{"formula": "magnesium molybdate", "sg": "I4_1/amd", "xc": "DFT (PBEsol)", "E_form [eV/atom]": -2.30, "experiment": "MgMoO4 (C2/m): formation enthalpy = -329.9 kcal/mol (298 K)"}